Computed values

crystal; space group; system; functional; largest shift of a host atom [Å]
rhombohedral PdNiSi4; No. 166; Pd_i[0] defect, 24-atom supercell; DFT-PBEsol; 2.388
monoclinic ordered PdNiGe0.5Si1.5; No. 6; Ge_i[0] defect, 32-atom supercell; DFT-PBE; 2.261
SnGeO4; P2/c; neutral H interstitial, 24-atom cell; DFT (r2SCAN); 0.164
monoclinic ScIn3Al2N6; No. 8; N_i[0] defect, 36-atom supercell; DFT-PBEsol; 0.501